Relaxed structures from a DFT study of La substituting for Hf at the (-111) twin boundary in monoclinic HfO2

They can include metastable forms and reference structures, such as a clean host or a free molecule. Learned potentials proposed many of the starting structures, and made any amorphous part.

A periodic cell (Hf119LaO240, charge -1), relaxed in r2SCAN:
360
Lattice="10.2331 -6.5272 0 9.9524 6.5272 0 3.0351 1.2752 31.4417" pbc="T T T"
O 9.194 -2.856 0.046
O 5.69 3.671 0.046
O 12.419 3.671 0.046
O 5.592 0.697 0.853
O 12.321 0.698 0.854
O 19.05 0.698 0.854
O 2.707 0.067 1.212
O 9.435 0.067 1.213
O 16.164 0.068 1.213
O 11.079 -3.37 1.439
O 7.574 3.157 1.439
O 14.304 3.157 1.439
O 7.323 -1.215 1.639
O 14.052 -1.215 1.637
O 10.547 5.312 1.638
Hf 11.002 -5.581 1.698
Hf 7.498 0.946 1.697
Hf 14.227 0.946 1.698
Hf 9.332 -2.021 1.908
Hf 16.06 -2.021 1.909
Hf 12.556 4.506 1.909
Hf 6.119 -2.71 2.317
Hf 12.848 -2.71 2.314
Hf 9.343 3.818 2.315
O 8.039 -3.581 2.402
O 14.768 -3.581 2.402
Hf 4.32 0.903 2.423
Hf 11.049 0.903 2.423
Hf 17.777 0.904 2.423
O 11.264 2.946 2.403
O 4.528 -1.258 2.757
O 11.257 -1.257 2.756
O 17.986 -1.257 2.756
O 12.567 -4.731 3.003
O 9.062 1.796 3.003
O 15.791 1.796 3.005
O 9.783 -5.544 3.322
O 6.279 0.983 3.32
O 13.008 0.983 3.321
O 9.047 -1.576 3.964
O 15.774 -1.575 3.964
O 12.27 4.952 3.965
O 6.269 -2.412 4.351
O 12.996 -2.411 4.35
O 9.493 4.116 4.351
O 4.076 0.69 4.59
O 10.805 0.69 4.59
O 17.533 0.69 4.591
Hf 4.249 -1.499 4.885
Hf 10.98 -1.499 4.883
Hf 17.708 -1.498 4.884
O 10.823 -3.538 4.997
O 7.319 2.989 4.998
O 14.048 2.989 4.998
Hf 12.772 -4.456 5.153
Hf 9.268 2.071 5.153
Hf 15.997 2.072 5.156
Hf 9.529 -5.099 5.33
Hf 6.025 1.428 5.327
Hf 12.754 1.428 5.329
O 1.244 0.542 5.492
O 7.973 0.542 5.491
O 14.701 0.542 5.492
Hf 7.785 -1.49 5.581
Hf 14.512 -1.489 5.581
Hf 11.008 5.038 5.583
O 8.013 -3.683 5.889
O 14.741 -3.682 5.887
O 11.238 2.845 5.888
O 5.793 -0.599 6.081
O 12.521 -0.598 6.083
O 19.249 -0.599 6.084
O 9.706 -1.389 6.47
O 16.432 -1.388 6.468
O 12.928 5.137 6.471
O 12.555 -4.002 7.138
O 9.055 2.524 7.138
O 15.781 2.524 7.142
O 9.754 -4.829 7.509
O 6.25 1.697 7.505
O 12.979 1.699 7.508
O 7.53 -1.719 7.723
O 14.257 -1.717 7.723
O 10.754 4.81 7.727
Hf 7.762 -3.913 8.043
Hf 14.49 -3.916 8.036
Hf 10.991 2.613 8.039
O 4.068 0.576 8.138
O 10.8 0.578 8.145
O 17.526 0.579 8.139
Hf 6.015 -0.313 8.293
Hf 12.746 -0.311 8.301
Hf 19.471 -0.311 8.302
Hf 9.501 -0.975 8.481
Hf 16.225 -0.97 8.479
Hf 12.722 5.552 8.485
O 4.719 -1.869 8.599
O 11.45 -1.869 8.603
O 7.942 4.659 8.601
Hf 11.257 -3.904 8.727
Hf 7.755 2.624 8.723
Hf 14.483 2.623 8.731
O 1.257 0.43 9.041
O 7.992 0.431 9.029
O 14.718 0.434 9.033
O 9.272 -2.992 9.239
O 5.768 3.536 9.225
O 12.498 3.533 9.24
O 13.194 -3.821 9.611
O 9.694 2.719 9.611
O 16.42 2.715 9.619
O 5.805 0.114 10.277
O 12.538 0.117 10.289
O 19.254 0.117 10.289
O 3.005 -0.704 10.656
O 9.734 -0.699 10.655
O 16.456 -0.687 10.654
O 11.009 -4.124 10.863
O 7.507 2.392 10.856
O 14.24 2.394 10.87
O 14.266 -1.835 11.231
Hf 7.743 0.202 11.186
Hf 14.473 0.2 11.199
Hf 10.953 6.73 11.201
O 7.55 -1.834 11.259
O 10.778 4.697 11.277
Hf 9.494 -2.715 11.438
Hf 16.223 -2.716 11.412
Hf 12.725 3.809 11.439
Hf 12.974 -3.378 11.614
Hf 9.478 3.145 11.618
Hf 16.204 3.149 11.63
O 11.44 2.249 11.749
O 4.702 2.253 11.753
O 18.157 2.256 11.76
Hf 4.514 0.215 11.879
Hf 11.245 0.217 11.888
Hf 17.967 0.221 11.902
O 7.959 4.557 12.139
O 11.453 -1.968 12.169
O 14.681 4.553 12.168
O 2.523 1.12 12.387
O 9.259 1.119 12.393
O 15.983 1.122 12.425
O 6.457 0.266 12.764
O 13.2 0.27 12.795
O 19.898 0.303 12.783
O 9.255 -2.23 13.42
O 15.972 -2.193 13.353
O 12.501 4.26 13.427
O 9.712 3.438 13.746
O 13.186 -3.085 13.755
O 16.422 3.459 13.769
O 4.271 -0.027 14.014
O 10.988 0 14.016
O 17.727 -0.02 14.051
O 10.991 -4.212 14.309
Hf 11.203 -2.173 14.335
O 7.502 2.288 14.252
O 14.229 2.305 14.337
Hf 7.717 4.333 14.296
Hf 14.443 4.349 14.338
Hf 2.691 1.433 14.558
Hf 9.435 1.454 14.563
Hf 16.157 1.458 14.596
Hf 6.225 0.764 14.781
Hf 12.939 0.755 14.818
Hf 19.671 0.756 14.833
Hf 8.027 -2.204 15.028
Hf 14.728 -2.229 14.964
O 8.177 -0.093 15.037
Hf 11.255 4.312 15.024
O 11.375 6.405 14.969
O 14.938 -0.116 15.127
O 4.599 2.132 15.219
O 11.332 2.143 15.259
O 18.044 2.157 15.266
O 6.086 -1.376 15.599
O 12.776 -1.332 15.556
O 9.317 5.113 15.574
O 16.648 -2.185 15.784
O 9.923 -1.953 15.915
O 13.163 4.601 15.922
O 12.689 -4.583 16.586
O 15.904 2.137 16.641
O 9.185 2.154 16.614
O 6.415 1.531 16.702
O 13.144 1.551 16.726
O 19.925 1.661 16.694
O 14.403 -2.6 17.138
O 11.172 3.978 17.241
O 7.928 -2.533 17.25
O 11.249 -0.206 17.316
O 18.231 -0.141 17.326
O 4.595 -0.236 17.389
Hf 4.48 1.825 17.46
Hf 11.212 1.844 17.491
Hf 17.967 1.858 17.511
Hf 9.383 4.96 17.746
Hf 6.128 -1.56 17.757
Hf 12.801 -1.488 17.783
La 16.193 -1.136 17.824
Hf 9.504 -1.149 17.893
Hf 12.757 5.393 17.898
Hf 7.776 1.816 18.141
Hf 11.295 -4.721 18.153
O 7.555 -0.25 18.218
Hf 14.479 1.849 18.195
O 10.828 6.294 18.17
O 11.048 -2.547 18.411
O 14.059 -0.139 18.446
O 14.266 3.973 18.432
O 7.705 3.901 18.452
O 9.673 0.948 18.763
O 2.985 0.96 18.79
O 16.432 1.123 18.832
O 5.72 2.016 19.095
O 12.406 2.04 19.129
O 19.215 1.969 19.125
O 13.186 -2.335 19.688
O 16.408 4.23 19.685
O 9.743 4.295 19.714
O 9.275 -1.477 20.014
O 12.515 5.076 20.029
O 16.034 -1.441 20.226
O 7.949 2.003 20.347
O 11.462 -4.516 20.357
O 14.644 2.034 20.381
Hf 11.249 -2.358 20.624
O 4.731 -0.282 20.65
O 11.445 -0.292 20.618
O 18.192 -0.274 20.638
Hf 7.759 4.182 20.633
Hf 14.462 4.186 20.636
Hf 2.754 0.604 20.866
Hf 9.47 0.595 20.855
Hf 16.194 0.609 20.879
Hf 5.988 1.285 21.035
Hf 12.697 1.277 21.035
Hf 19.443 1.275 21.051
Hf 7.746 -2.358 21.284
Hf 14.475 -2.352 21.301
O 4.028 2.135 21.307
O 10.736 2.131 21.303
O 17.491 2.142 21.32
Hf 10.983 4.178 21.295
O 7.511 -0.175 21.583
O 14.216 -0.156 21.613
O 10.741 6.359 21.6
O 9.728 -3.227 21.844
O 6.237 3.25 21.862
O 12.936 3.302 21.851
O 12.508 -2.385 22.207
O 9.023 4.127 22.207
O 15.744 4.132 22.202
O 9.69 0.07 22.849
O 16.414 0.113 22.876
O 12.917 6.602 22.86
O 5.76 0.937 23.229
O 12.473 0.959 23.23
O 19.215 0.95 23.238
O 7.969 -2.151 23.448
O 14.701 -2.149 23.451
O 11.193 4.382 23.468
Hf 7.735 0.033 23.739
Hf 14.457 0.046 23.744
Hf 10.96 6.564 23.749
O 11.439 -4.446 23.826
O 7.938 2.073 23.839
O 14.654 2.085 23.835
Hf 9.477 -3.559 24.013
Hf 5.976 2.962 24.007
Hf 12.696 2.97 24.018
Hf 12.728 -2.903 24.182
Hf 9.224 3.623 24.188
Hf 15.953 3.622 24.183
O 10.771 -2.019 24.388
O 17.5 -2.017 24.375
Hf 4.245 0.026 24.441
Hf 10.967 0.027 24.438
Hf 17.695 0.029 24.447
O 13.997 4.511 24.385
O 14.238 -4.314 24.745
O 10.727 2.212 24.753
O 17.46 2.217 24.753
O 6.228 -0.892 24.967
O 12.95 -0.885 24.963
O 19.679 -0.887 24.97
O 9.017 -0.029 25.335
O 15.744 -0.025 25.345
O 12.243 6.508 25.342
O 6.172 2.475 26.005
O 12.898 2.477 26.008
O 19.63 2.474 26.005
O 12.487 -3.224 26.362
O 8.98 3.306 26.367
O 15.709 3.304 26.366
O 4.473 0.239 26.6
O 11.198 0.24 26.599
O 17.927 0.241 26.604
Hf 14.464 -4.107 26.91
O 7.95 -2.069 26.926
O 14.677 -2.068 26.926
Hf 10.957 2.421 26.915
Hf 17.687 2.421 26.914
O 11.174 4.46 26.925
Hf 12.715 -1.202 27.13
Hf 9.211 5.326 27.133
Hf 15.941 5.325 27.131
Hf 9.226 -0.52 27.317
Hf 15.953 -0.52 27.32
Hf 12.451 6.007 27.319
O 7.257 0.355 27.515
O 13.982 0.356 27.518
O 20.713 0.356 27.519
Hf 10.968 -4.123 27.569
Hf 7.461 2.404 27.569
Hf 14.191 2.404 27.571
O 10.738 -1.937 27.84
O 17.466 -1.936 27.842
O 13.962 4.59 27.842
O 12.939 -5.02 28.145
O 9.433 1.507 28.146
O 16.161 1.508 28.148
O 5.497 2.358 28.524
O 12.225 2.359 28.526
O 18.956 2.359 28.525
O 12.956 -1.88 29.065
O 9.453 4.646 29.067
O 16.181 4.646 29.066
O 9.005 -0.846 29.461
O 15.732 -0.846 29.465
O 12.229 5.681 29.463
O 11.201 -3.92 29.703
O 7.695 2.607 29.704
O 14.423 2.607 29.705
Hf 10.915 -1.738 29.999
Hf 17.643 -1.738 30.001
Hf 14.139 4.789 30.001
O 4.396 0.33 30.086
O 11.124 0.33 30.087
O 17.852 0.33 30.086
Hf 9.13 1.191 30.284
Hf 15.859 1.191 30.285
Hf 22.588 1.191 30.284
Hf 5.829 1.784 30.497
Hf 12.557 1.784 30.498
Hf 19.286 1.784 30.497
Hf 14.18 -1.783 30.664
Hf 10.676 4.745 30.664
Hf 17.405 4.744 30.663
O 7.299 0.29 30.812
O 14.026 0.29 30.814
O 20.755 0.29 30.813
O 14.103 -3.943 30.95
O 10.599 2.584 30.951
O 17.327 2.584 30.951
O 9.474 -2.592 31.253
O 16.203 -2.592 31.256
O 12.698 3.936 31.256

A periodic cell (Hf119LaO240, charge -1), relaxed in r2SCAN:
360
Lattice="10.2331 -6.5272 0 9.9524 6.5272 0 3.0351 1.2752 31.4417" pbc="T T T"
O 1.68 0.683 0.02
O 8.41 0.684 0.02
O 15.138 0.682 0.02
O 10.031 -2.761 0.256
O 6.53 3.766 0.255
O 13.254 3.765 0.256
O 6.302 -0.6 0.437
O 13.031 -0.6 0.439
O 9.524 5.927 0.437
Hf 9.982 -4.967 0.505
Hf 6.478 1.56 0.505
Hf 13.205 1.559 0.506
Hf 8.314 -1.406 0.718
Hf 15.042 -1.406 0.72
Hf 11.536 5.121 0.718
Hf 5.102 -2.105 1.088
Hf 11.83 -2.104 1.091
Hf 8.325 4.424 1.097
O 7.026 -2.967 1.216
O 13.754 -2.967 1.218
Hf 3.298 1.519 1.225
Hf 10.026 1.519 1.228
Hf 16.755 1.518 1.226
O 10.248 3.56 1.216
O 3.519 -0.641 1.544
O 10.249 -0.641 1.546
O 16.976 -0.641 1.549
O 11.55 -4.117 1.798
O 8.046 2.41 1.802
O 14.775 2.409 1.797
O 8.768 -4.937 2.122
O 5.263 1.592 2.12
O 11.991 1.592 2.123
O 8.045 -0.948 2.757
O 14.773 -0.95 2.762
O 11.266 5.577 2.758
O 5.265 -1.794 3.133
O 11.994 -1.791 3.136
O 8.49 4.736 3.14
O 3.066 1.309 3.386
O 9.797 1.308 3.391
O 16.525 1.307 3.389
Hf 3.255 -0.88 3.669
Hf 9.987 -0.878 3.672
Hf 16.713 -0.878 3.676
O 9.82 -2.917 3.784
O 6.317 3.61 3.784
O 13.044 3.609 3.784
Hf 11.772 -3.832 3.945
Hf 14.995 2.695 3.943
Hf 8.267 2.695 3.95
Hf 8.53 -4.476 4.118
Hf 5.024 2.055 4.116
Hf 11.753 2.052 4.122
O 10.477 -5.363 4.286
O 6.972 1.165 4.288
O 13.701 1.164 4.285
Hf 6.785 -0.87 4.364
Hf 13.513 -0.869 4.371
Hf 10.009 5.657 4.371
O 7.02 -3.058 4.669
O 13.747 -3.056 4.671
O 10.242 3.468 4.678
O 4.796 0.023 4.859
O 11.526 0.021 4.873
O 18.253 0.022 4.875
O 8.712 -0.767 5.255
O 15.439 -0.77 5.263
O 11.934 5.754 5.255
O 11.569 -3.37 5.922
O 8.061 3.158 5.93
O 14.792 3.151 5.921
O 8.765 -4.203 6.292
O 5.26 2.332 6.289
O 11.994 2.322 6.295
O 6.54 -1.097 6.504
O 13.272 -1.097 6.514
O 9.766 5.434 6.514
Hf 6.78 -3.287 6.821
Hf 13.511 -3.287 6.823
Hf 9.999 3.241 6.833
O 3.078 1.205 6.91
O 9.819 1.206 6.933
O 16.544 1.202 6.93
Hf 5.035 0.313 7.049
Hf 11.766 0.312 7.072
Hf 18.489 0.313 7.071
Hf 15.248 -0.353 7.274
Hf 1.789 -0.35 7.263
Hf 8.517 -0.346 7.263
O 3.736 -1.243 7.376
O 10.467 -1.238 7.381
O 17.195 -1.239 7.389
Hf 10.27 -3.27 7.506
Hf 6.768 3.253 7.521
Hf 13.498 3.251 7.509
O 10.513 -5.464 7.809
O 7.017 1.067 7.79
O 13.744 1.057 7.813
O 8.29 -2.362 8.013
O 15.021 -2.368 8.037
O 11.517 4.158 8.023
O 12.214 -3.173 8.389
O 15.438 3.333 8.388
O 8.707 3.352 8.403
O 4.835 0.743 9.014
O 11.578 0.714 9.068
O 18.292 0.726 9.068
O 2.025 -0.075 9.439
O 8.766 -0.063 9.439
O 15.495 -0.067 9.459
O 10.022 -3.491 9.632
O 13.263 3.017 9.644
O 6.539 3.033 9.664
Hf 6.757 0.834 9.949
O 6.586 -1.21 10.003
Hf 13.498 0.838 9.971
Hf 20.212 0.832 9.958
O 9.806 5.329 10.037
O 13.324 -1.194 10.063
Hf 8.523 -2.081 10.22
Hf 11.747 4.434 10.225
Hf 15.253 -2.089 10.255
Hf 12.003 -2.712 10.382
Hf 8.512 3.804 10.42
Hf 15.241 3.802 10.387
O 13.957 -3.647 10.537
O 10.457 2.869 10.505
O 17.192 2.877 10.526
Hf 3.578 0.838 10.632
Hf 10.31 0.835 10.661
Hf 17.035 0.844 10.673
O 10.474 -1.342 10.936
O 13.7 5.163 10.931
O 17.199 -1.34 10.985
O 11.767 -4.739 11.114
O 8.301 1.738 11.188
O 15.019 1.743 11.188
O 5.487 0.873 11.471
O 12.247 0.95 11.575
O 18.968 0.925 11.584
O 8.291 -1.637 12.224
O 11.505 4.822 12.23
O 15.012 -1.726 12.274
O 12.212 -2.438 12.51
O 15.475 4.048 12.492
O 8.825 4.125 12.501
O 3.144 0.55 12.7
O 10.085 0.593 12.786
O 16.767 0.638 12.797
O 10.018 -3.611 13.149
Hf 10.259 -1.562 13.134
Hf 13.461 4.951 13.11
Hf 11.913 -4.511 13.158
Hf 16.986 -1.535 13.161
Hf 8.493 2.022 13.225
Hf 15.177 2.059 13.224
O 13.261 2.926 13.173
O 6.72 3.002 13.208
Hf 11.967 1.368 13.673
Hf 18.682 1.378 13.68
La 5.177 1.384 13.812
Hf 7.115 -1.631 13.884
Hf 13.769 -1.6 13.901
O 13.946 0.568 13.888
O 20.67 0.563 13.919
Hf 10.286 4.931 13.862
O 7.468 0.499 14.057
O 10.181 2.726 14.165
O 16.92 2.729 14.156
O 13.438 -3.75 14.267
O 5.146 -0.963 14.395
O 11.85 -0.719 14.364
O 18.576 -0.716 14.366
O 9.027 -1.461 14.726
O 15.68 -1.276 14.711
O 12.21 5.217 14.692
O 12.096 2.238 15.526
O 18.826 2.229 15.537
O 5.285 2.633 15.696
O 14.867 3.205 15.833
O 8.137 3.327 15.914
O 11.585 -3.157 15.985
O 7.015 -1.932 16.114
O 13.701 -1.862 16.087
O 3.608 0.443 16.144
O 10.252 4.616 16.064
O 10.264 0.391 16.153
O 17.027 0.374 16.198
Hf 13.589 -3.994 16.446
Hf 16.863 2.433 16.372
Hf 10.126 2.456 16.371
Hf 5.041 -1.132 16.505
Hf 18.51 -1.115 16.547
Hf 11.73 -1.095 16.551
Hf 8.444 -0.5 16.7
Hf 15.196 -0.522 16.746
Hf 11.713 6.019 16.698
O 6.421 0.399 16.828
O 19.956 0.337 16.922
O 13.199 0.353 16.965
Hf 13.403 2.393 17.03
Hf 10.154 -4.119 17.063
Hf 6.647 2.46 17.086
O 13.131 4.62 17.309
O 9.854 -1.881 17.371
O 16.629 -1.885 17.384
O 12.093 -5.039 17.598
O 8.587 1.496 17.585
O 15.335 1.49 17.6
O 18.094 2.535 17.976
O 11.364 2.551 17.962
O 4.595 2.584 18.069
O 12.089 -1.658 18.534
O 8.602 4.878 18.535
O 15.324 4.868 18.514
O 8.133 -0.802 18.891
O 14.887 -0.824 18.919
O 11.398 5.691 18.887
O 10.362 -3.9 19.209
O 6.865 2.633 19.224
O 13.589 2.627 19.186
Hf 10.122 -1.7 19.47
Hf 16.862 -1.704 19.491
O 10.343 0.337 19.531
Hf 13.364 4.815 19.451
O 3.613 0.33 19.552
O 17.074 0.334 19.554
Hf 11.879 -5.327 19.716
Hf 8.374 1.209 19.708
Hf 15.1 1.206 19.713
Hf 4.876 1.89 19.942
Hf 11.615 1.893 19.899
Hf 18.339 1.893 19.914
Hf 6.637 -1.728 20.115
Hf 13.363 -1.738 20.127
O 9.659 2.758 20.114
O 16.38 2.758 20.119
Hf 9.878 4.795 20.119
O 13.134 -3.774 20.17
O 19.868 0.449 20.445
O 13.134 0.456 20.448
O 6.403 0.453 20.455
O 8.618 -2.611 20.678
O 15.352 -2.616 20.704
O 11.858 3.905 20.679
O 11.424 -1.768 21.046
O 18.17 -1.782 21.049
O 14.651 4.74 21.034
O 8.596 0.709 21.701
O 15.322 0.709 21.705
O 11.815 7.223 21.709
O 4.663 1.577 22.103
O 11.392 1.577 22.076
O 18.121 1.577 22.08
O 6.881 -1.524 22.291
O 13.607 -1.521 22.298
O 10.113 5.001 22.294
Hf 6.648 0.662 22.594
Hf 13.373 0.662 22.588
Hf 20.105 0.66 22.59
O 10.347 -3.823 22.659
O 6.844 2.705 22.669
O 13.574 2.703 22.664
Hf 11.617 3.595 22.848
Hf 8.389 -2.929 22.85
Hf 15.116 -2.926 22.859
Hf 11.643 -2.283 23.013
Hf 8.143 4.242 23.018
Hf 14.869 4.244 23.01
O 9.684 -1.392 23.224
O 16.417 -1.391 23.228
O 12.913 5.133 23.224
Hf 3.152 0.649 23.286
Hf 9.885 0.652 23.279
Hf 16.611 0.652 23.281
O 13.152 -3.687 23.591
O 9.651 2.837 23.587
O 16.379 2.839 23.585
O 5.141 -0.271 23.805
O 11.866 -0.265 23.803
O 18.599 -0.267 23.803
O 7.938 0.608 24.181
O 14.664 0.61 24.18
O 21.39 0.612 24.184
O 15.33 -3.437 24.844
O 11.827 3.088 24.836
O 18.555 3.088 24.836
O 11.412 -2.602 25.198
O 7.911 3.923 25.2
O 14.639 3.923 25.197
O 3.397 0.862 25.437
O 10.126 0.863 25.435
O 16.855 0.862 25.434
Hf 13.39 -3.482 25.748
O 6.884 -1.445 25.745
O 13.611 -1.445 25.744
Hf 9.888 3.044 25.746
Hf 16.615 3.044 25.745
O 10.107 5.082 25.745
Hf 11.646 -0.58 25.959
Hf 18.376 -0.58 25.96
Hf 14.872 5.946 25.959
Hf 8.16 0.097 26.153
Hf 14.888 0.097 26.151
Hf 11.383 6.624 26.154
Hf 9.898 -3.503 26.396
O 6.186 0.974 26.36
O 12.915 0.974 26.36
O 19.642 0.974 26.362
Hf 6.395 3.024 26.398
Hf 13.124 3.023 26.394
O 9.676 -1.318 26.669
O 16.405 -1.318 26.669
O 12.9 5.208 26.668
O 11.871 -4.4 26.977
O 8.368 2.126 26.977
O 15.097 2.126 26.976
O 14.667 -3.531 27.357
O 11.164 2.994 27.354
O 17.891 2.995 27.355
O 11.904 -1.278 27.885
O 18.633 -1.278 27.886
O 15.129 5.249 27.885
O 7.954 -0.234 28.289
O 14.683 -0.234 28.289
O 11.179 6.294 28.289
O 10.139 -3.303 28.534
O 6.635 3.223 28.535
O 13.365 3.222 28.531
Hf 9.864 -1.124 28.827
Hf 16.593 -1.125 28.828
Hf 13.089 5.401 28.825
O 3.352 0.942 28.894
O 10.08 0.943 28.895
O 16.81 0.942 28.894
Hf 8.084 1.806 29.107
Hf 14.813 1.806 29.106
Hf 21.541 1.807 29.107
Hf 4.782 2.389 29.315
Hf 11.512 2.39 29.314
Hf 18.24 2.388 29.314
Hf 13.132 -1.171 29.48
Hf 9.628 5.355 29.481
Hf 16.355 5.355 29.481
O 6.252 0.901 29.631
O 12.982 0.902 29.631
O 19.71 0.901 29.63
O 13.071 -3.328 29.763
O 9.566 3.198 29.762
O 16.295 3.198 29.763
O 8.433 -1.944 30.12
O 15.162 -1.946 30.118
O 11.657 4.574 30.11
O 11.19 -0.967 30.299
O 17.919 -0.967 30.3
O 14.413 5.56 30.298
O 7.601 2.587 31.099
O 14.329 2.587 31.1
O 21.057 2.587 31.099
